ScIn₂AlN₄ (No. 38), neutral indium self-interstitial (Inᵢ), 32-atom cell by MS0 => calculated widest gap near the Fermi level 0.976 eV, calculated gap between filled and empty levels 0.000 eV
LaAlTa2O8 (Cm), F substituting for O (site 4 of 8), 3.12% F by r2SCAN+D3(BJ) => calculated widest gap near the Fermi level 3.858 eV, calculated gap between filled and empty levels 0.000 eV